Simulation summary

When *CH2C(CH)N + *O → *CHC(CH)N + *OH on Mo(111) is calculated with RPBE//rev-vdW-DF2 (remark: not checked against measurements), the reaction energy (each species adsorbed separately) is 0.22 eV.
When the reaction Ru(Me-amd)2(CO)2* → Ru(Me-amd)2(CO)* + CO* on Ru(10-15) (Me-amd: N,N'-dimethylacetamidinate) is calculated with RPBE//rev-vdW-DF2 (remark: this method puts whole depositions too far uphill), the reaction energy (each species adsorbed separately) is -1.18 eV.